According to DFT (r2SCAN), CoAl [Pm-3m] (under a constant hydrostatic pressure of 4 GPa, in shear on (110) along [001], other stresses relaxed, stress and strain counted from the hydrostatic state) (remark: run without spin, though a magnetic state lies lower at the highest stress) has a distance between the Co-Al neighbours that the load stretches most (at 0% shear strain) of 2.426 Å, a distance between the Co-Al neighbours that the load stretches most (at 1.4% shear strain) of 2.443 Å, a distance between the Co-Al neighbours that the load stretches most (at 3.5% shear strain) of 2.469 Å, a distance between the Co-Al neighbours that the load stretches most (at 7% shear strain) of 2.518 Å, a distance between the Co-Al neighbours that the load stretches most (at 10.5% shear strain) of 2.571 Å and a distance between the Co-Al neighbours that the load stretches most (at 14% shear strain) of 2.627 Å.